Calculations on C26H16Se2 in P2_1/c with rVV10 (remark: doubtful) yield a m_e* of 1.44 m0.
With rev-vdW-DF2, we obtain for 4H-stannic sulfide a m_e* of 0.36 m0.
Calculations on CO2 in P42/mnm (at 0.5 GPa) with HSE06+D3 yield a m_e* of 0.71 m0.
With PBEsol, we obtain for PbAg2GeO4 in I222 (under 4 GPa) a m_e* of 0.74 m0.